formula & space group & case & theory & result \\
\hline
monoclinic tungsten trisulfide(10-2) slab & P21/m, monoclinic & - & r2SCAN+rVV10 & workfunction 5.8 eV \\
Σ5(210) grain boundary in iron with co-segregated boron and yttrium & - & - & spin-polarised PBE & grain boundary formation energy -2.44 J/m^2; GB segregation energy -2.30 eV per solute; segregation energy of the most weakly bound segregant -1.92 eV; grain boundary expansion 1.43 Å \\
tetragonal zinc cyanamide & I-42d, tetragonal & - & HSE06 & calculated direct gap Eg^dir 5.34 eV \\
Ce2N2Te & I4/mmm & - & r2SCAN+rVV10 & crystallographic density Dx 7.19 g/cm^3; energy relative to competing phases -178 meV atom⁻¹; cohesive energy Ec 5.98 eV atom⁻¹ \\
rhombohedral Na2TeBr6 & R-3, rhombohedral & - & r2SCAN & average electron effective mass 2.00 mₑ \\
monoclinic YPt2Si2 & C2/m, monoclinic & H_i & PBEsol & Eb of one added H atom -0.44 eV; lattice volume expansion due to a single hydrogen interstitial 2.3 Å3; H-induced change in net cell magnetic moment (one atom added) 0.00 Bohr magnetons \\
GaP with 33% GaAs, doped with 10^19.15 cm⁻³ Be, grown at 900 °C with anion share 0.5 & - & - & HSE (33% exact exchange) defect energies in mass action & log₁₀(p/cm⁻³) 19.15; compensating charge density (log10 of the value in cm⁻³) 16.57; dopant supersaturation -0.157 eV \\
hexagonal Pt2Si3(10-10) slab & P63/mmc, hexagonal & alternative termination & r2SCAN & E_surf 1.4 J/m^2 \\